Calculated properties

With rVV10, we obtain for NbVO5 in Pmn21 (remark: doubtful: the cell and its end members may not have kept one structure) an energy relative to the composition-weighted average of V₂O₅ and Nb₂O₅ in their Pmmn forms of 20.39 meV per atom.